Simulation summary

Crystal; Space group; Theory; Atomic volume [Å³ per atom]
Na2PtI6; R3, No. 146; r2SCAN+rVV10; 35.0